Simulation summary

According to MS0, a neutral Zn vacancy in Ba3Mg4Zn4 (space group I-42m) (33-atom cell) has a near-Fermi-level density of states (DOS, window half-width ≈ 0.4 eV) of 0.776 states/eV per atom.

According to HSEsol, hafnium-site palladium (Pd_{Hf}) in hexagonal dihafnium sulfide (space group P6₃/mmc) (6.25% Pd) has a near-Fermi-level density of states (DOS, window half-width ≈ 0.4 eV) of 0.325 states/eV per atom.

At the HSE level, trigonal CdScCsBr₆ (space group P312) shows a calculated min. direct gap of 4.314 eV.

At the HSE03 level, the tetragonal NbRbAsO₅Cl (100) surface (space group P4/nmm) (13.4 Å film) shows an ionisation energy of 8.3 eV.